DFT results

We ran r2SCAN on GaSb–AlSb alloy (14% AlSb) doped with Zn to 10^19.3 cm⁻³, grown at 600 °C, anion share 0.9 and a hydrogen partial pressure of 10^−1 bar, with a post-growth anneal at 400 °C and found that its log10 of the holes per cm³ is 19.30, its log10 of the solubility per cm³ is 20.73 and its supersaturation is -0.746 eV.
When the (011) surface of KBaAg5Al5 (Amm2) is calculated with RPBE, the adsorption energy of N by RPBE is -0.19 eV.
We ran PBE on monoclinic Hg₅In₅As₆Se₄ (C2, #5) and found that its formation energy is -0.18 eV per atom.
We ran r2SCAN on the (011̄2) surface of trigonal Si₄BC₄P (P3m1, #156) and found that its surface energy is 2.96 J/m².
We ran r2SCAN+rVV10 on hexagonal RbCu₂Si (P6₃/mmc, #194) and found that its net magnetic moment is 0.00 μB per atom.
When monoclinic TlBiO₂ (P2/c, #13) is calculated with r2SCAN+rVV10, the density is 9.27 g/cm³ and the cohesive energy is 3.73 eV/atom.
When a H interstitial in orthorhombic Lu₂Se₃ (Fddd, #70) is calculated with the study of a defect (r2SCAN+rVV10, against HSE06's band edges), the defect's formation energy in mid-gap, under the growth that favours it is 1.51 eV.
When tetragonal RbNaAl₂Si₂ (P4/nmm, #129) is calculated with r2SCAN, the formation energy is -0.13 eV per atom.